Calculated properties

compound	symmetry	system	theory	remark	result
Mg3Cd2ZnTe6	P3m1	-	LMBJ	-	electron effective mass 0.21 mₑ
Sc3ZnGa2	P4/mmm	-	PBEsol	-	V/N 18.1 Å³ per atom
SnSi4	C2/m	-	LDA	doubtful: it includes the strain energy of another functional's geometry	formation enthalpy 0.09 eV atom⁻¹
SrCaCo4Ge4	Cmmm	-	r2SCAN+rVV10	-	V/N 16.4 Å³ per atom
AlInO2Cl2	Pmm2	-	SevenNet-0+D3(BJ) (machine-learned potential)	-	largest normal-mode wavenumber at the simulation cell's Brillouin-zone center 666.1 cm^-1
Pt2TeSSe2	C2/m	-	LDA	-	electronic DOS in a window of about ±0.4 eV centered on the Fermi energy 0.286 states/eV per atom
Pd4Ni	I4/mmm	uniaxial [110] strain of +2%, laterally clamped	LDA	-	net magnetic moment μ 0.38 Bohr magnetons per atom
In3Al2P4Sb	Imm2	uniaxial [100] strain of +1.6%, laterally clamped	HSE06	-	lowest optical phonon frequency at Γ (imaginary shown as negative) 48.41 cm^-1